Computed values

the coincidence interface of C54 TiSi2(001) with two sheets of graphene (matched at 1:4 surface cells, rotated by 0.1°, graphene strained by -2.8% and -3.4%, with a the shortest axis and c the longest) was studied in RPBE+D4 (remark: not checked against measurements; an idealized interface; the partner is strained, as a thick film wouldn't be; a lower structure may exist; its dispersion energy is unsure), where its work of cleavage in TiSi₂, interfacial layer retained at the interface equals 4.19 J m⁻².

the coincidence interface of C54 TiSi2(001) with bcc Ta(110) (matched at 6:15 surface cells, rotated by 10.7°, Ta strained by 1.6% and 0.2%, with a the shortest axis and c the longest) was studied in RPBE (remark: not checked against measurements; an idealized interface; its electronic or magnetic state is unsure), where its work of cleavage in TiSi₂, interfacial layer retained at the interface equals 2.56 J m⁻².

the coincidence interface of C54 TiSi2(001) with Ta-terminated WC-type TaN(0001) (supercell of 7:19 surface unit cells, 4.2° in-plane rotation, -1.2% and -1.8% strain applied to TaN, indexed with a < b < c) was studied in r2SCAN+rVV10 (remark: not checked against measurements; an idealized interface), where its work of cleavage in TiSi₂, interfacial layer retained at the interface equals 3.37 J m⁻².